DFT results

When L21 AlTaNi2 is calculated with DFT-PBEsol, the V/N is 13.0 Å^3/atom.
When AlB2-type NbB2 (space group P6/mmm) is calculated with vdW-DF2, the V/N is 9.7 Å^3/atom.